Computed values

According to HSE, antiperovskite InTi$_3$N ([001] axis strained by -2.4%, remaining dimensions unchanged) has an energy relative to the unstrained cell of 0.167 meV/atom and a uniaxial stress, positive in tension of -1.281 GPa.
According to vdW-DF-C09, NiKO$_6$I [P312] (under uniaxial strain of +2.4% in the [0001] direction) has an energy relative to the unstrained cell of 1.234 meV/atom and a uniaxial stress, positive in tension of 1.126 GPa.
At the PET-OMAD-S (machine-learned potential) level, epsilon-SnAg$_3$ [Pmmn] (shear strain of +1.5% between the [010] and [001] directions) shows an energy relative to the unstrained cell of 0.097 meV/atom and a shear stress of 0.248 GPa.
At the MACE-MPA-0 (machine-learned potential) level, double perovskite barium iron molybdenum oxide [Fm$\bar{3}$m] (-1.6% biaxial strain parallel to (110)) shows an energy relative to the unstrained cell of 5.238 meV/atom and a mean in-plane stress, positive in tension of -3.893 GPa.
At the PET-OMat-S (machine-learned potential) level, HgMgS$_2$ [Cm] ((001) biaxial strain, ε$_∥$ = +2%, ε$_⊥$ = 0) shows an energy relative to the unstrained cell of 7.017 meV/atom and a mean in-plane stress, positive in tension of 2.158 GPa.
According to rigid-ion Morse (force field), gamma-dinickel orthosilicate (under uniaxial strain of -1.5% in the [111] direction) has an energy relative to the unstrained cell of 1.995 meV/atom and a uniaxial stress, positive in tension of -4.475 GPa.
According to PET-MAD-S 1.6 (machine-learned potential), Ni$_4$HfMg [F$\bar{4}$3m] ((001) biaxial strain, ε$_∥$ = -3.6%, ε$_⊥$ = 0) has an energy relative to the unstrained cell of 41.81 meV/atom and a mean in-plane stress, positive in tension of -15.88 GPa.
At the MACE-MPA-0 (machine-learned potential) level, Bi$_2$HgAgSr$_2$ [P3m1] (-0.75% biaxial strain parallel to (0001)) shows an energy relative to the unstrained cell of 0.472 meV/atom and a mean in-plane stress, positive in tension of -0.317 GPa.
At the PET-OMat-S (machine-learned potential) level, Mo$_2$Ti$_2$WC$_5$ [R3m] (-2.4% biaxial strain parallel to (0001)) shows an energy relative to the unstrained cell of 18.02 meV/atom and a mean in-plane stress, positive in tension of -11.74 GPa.
According to MACE-MPA-0 (machine-learned potential), Sc$_2$MgGeN$_4$ [I$\bar{4}$2m] ([100] axis strained by -1.5%, remaining dimensions unchanged) has an energy relative to the unstrained cell of 1.702 meV/atom and a uniaxial stress, positive in tension of -2.697 GPa.
According to EAM (force field), AuNi$_2$Fe [R$\bar{3}$m] (+0.75% biaxial strain parallel to (0001)) has an energy relative to the unstrained cell of 0.931 meV/atom and a mean in-plane stress, positive in tension of 1.515 GPa.
According to rVV10, C$_{12}$H$_4$F$_4$Cl$_2$Se$_2$ [P$\bar{1}$] (under uniaxial strain of -1.5% in the [010] direction) has an energy relative to the unstrained cell of 0.743 meV/atom and a uniaxial stress, positive in tension of -1.207 GPa.